monoclinic Ru₃Ir₃Co in Cm, No. 8 (spins parallel) was studied in DFT (r2SCAN), where its net magnetic moment μ equals 0.29 μB/atom.
orthorhombic Ag₂CuAl₅ in Cmmm, No. 65 was studied in DFT (PBEsol), where its DOS within ~0.2 eV of E_F equals 0.327 states/eV per atom.
Within TM, CuGa2PS2 in I-4m2 is found to have a conduction-band effective mass of 0.16 m₀.
Within rev-vdW-DF2, triclinic Pb₅SiO₈ in P1̄, No. 2 (remark: doubtful) is found to have a conduction-band effective mass of 1.54 m₀.